crystal  system  method  distance from the Gd atom to its nearest neighbour, N (charge +1) [Å]  displacement of the Gd atom from the lattice site (charge +1) [Å]
AlN  Gd_Al  r2SCAN  2.16  0.16